{"compound": "tin mercury sulfide (SnHgS2)", "space_group": "P-1", "system": "(0 1 0) surface plane, t_film = 10.4 Å", "method": "HSEsol", "average DOS within approximately ±0.2 eV of the Fermi level [states/eV per atom]": 0.317}
{"compound": "HfTi2SiO8", "space_group": "P2", "system": "F substituting for O (next to 1 Si), 1 in 16", "method": "RS-DDH", "calculated widest band gap in the vicinity of the Fermi level [eV]": 2.990, "calculated E_LUMO − E_HOMO [eV]": 1.320, "net μ_spin per cell [Bohr magnetons]": 1, "maximum local spin moment [Bohr magnetons]": 0.721}
{"compound": "niobium sulfide (NbS)", "space_group": "P-3m1", "system": "Mo dopant on a Nb site, site fraction 1/18", "method": "hybrid DFT (HSE06)", "average DOS within approximately ±0.4 eV of the Fermi level [states/eV per atom]": 0.507}
{"compound": "zinc-blende TiC", "space_group": "F-43m", "method": "HSEsol", "calculated widest band gap in the vicinity of the Fermi level [eV]": 1.100, "calculated E_LUMO − E_HOMO [eV]": 1.100}